DFT results

clean (110) surface of RuAl, C atom (bonded to 3 F, and to Ru of the surface) of intact adsorbed CF3, coverage 1.00 per nm² by RPBE ΔSCF on r2SCAN+rVV10 geometries (remark: its lab check passed, but had no case like this; at best metastable, as a reacted form is lower) => core-level C 1s binding energy (from the Fermi level, calibrated to one measured line) 289.10 eV
clean α-Al<sub>2</sub>O<sub>3</sub>(0001) surface, C atom (in CH3Cl2Si; bonded to 3 H and Si) of reacted SiMeCl3 (split into CH3Cl2Si (on Al and O) and Cl (on Al)), coverage 0.73 per nm² by r2SCAN ΔSCF on r2SCAN+rVV10 geometries (remark: its lab check passed, but had no case like this; other products may be lower) => core-level C 1s binding energy (from the vacuum level of the adsorbate-free surface, calibrated to one measured line) 289.01 eV
clean (001)-oriented C54 TiSi<sub>2</sub> surface, C atom (in C3H9Si; bonded to 3 H and Si, and to Ti of the surface) of reacted SiMe3Cl (split into C3H9Si (on Si and Ti) and Cl (on Ti)), coverage 0.64 per nm² by RPBE ΔSCF on r2SCAN+rVV10 geometries (remark: its lab check passed, but had no case like this; the thin slab distorts; the surface is metastable, as it has a lower form; other products may be lower) => core-level C 1s binding energy (from the Fermi level, calibrated to one measured line) 284.55 eV
Ru(0001)-p(2×2)-O (θ = 1/4, hcp sites), C atom (bonded to H and 2 C, and to Ru of the surface) of intact adsorbed MgCp2, coverage 0.99 per nm² by PBEsol ΔSCF on r2SCAN+rVV10 geometries (remark: its lab check passed, but had no case like this; partly dissociated, with a bond stretched by over 18%) => core-level C 1s binding energy (from the Fermi level, calibrated to one measured line) 283.60 eV